| Compound | Symmetry | Case | Functional | Remark | Ionization potential [eV] |
|---|---|---|---|---|---|
| KBiSSe | R3m, rhombohedral | (11-20) surface, 6.2 Å film | HSE12s | - | 4.95 |
| copper tungsten oxide CuWO4 | P21/c, monoclinic | (001) surface, 10.5 Å film | HSE06 hybrid DFT | not the ground state | 8.20 |
| γ-MnO2 | C2/m, monoclinic | (001) surface, 15.0 Å film | DFT (PBEsol) | not the ground state | 6.68 |
| Ta2W2MoS10 | - | sheet | r2SCAN meta-GGA | - | 5.93 |